Simulation summary

| compound | space group | system | method | remark | smallest-magnitude principal value of the ¹⁴N hyperfine tensor [MHz] | intermediate-magnitude principal value of the ¹⁴N hyperfine tensor [MHz] | A(¹⁴N) principal value (largest in magnitude) [MHz] | core polarisation term of the ¹⁴N isotropic HFCC [MHz] |
|---|---|---|---|---|---|---|---|---|
| w-aluminum nitride | - | antisite aluminum on the nitrogen sublattice, charge 0, spin 1, about C3v symmetry, nucleus: N with 4 Al at 1.86 to 1.92 Å, 3.4 Å from the atom with the most spin, mean of 3 alike | DFT-HSE06 | - | 1.29 | 1.38 | 2.99 | -0.43 |
| wurtzite gallium(III) nitride | - | substitutional germanium on the gallium site paired with a gallium vacancy defect, charge +1, spin 3/2, about C1 symmetry, nucleus: N with 3 Ga at 1.92 to 1.94 Å, 3.6 Å from the atom with the most spin, mean of 2 alike | DFT-HSE06 | the ground state is unsure | -1.03 | -1.07 | 37.7 | -13.2 |
| beta-silicon nitride | P6_3/m | interstitial silicon, charge +1, spin 1/2, about S6 symmetry, nucleus: N with 3 Si at 1.75 to 1.77 Å, 2.52 Å from the atom with the most spin, mean of 6 alike | DFT-HSE06 | - | 1.63 | 1.72 | 4.64 | -0.71 |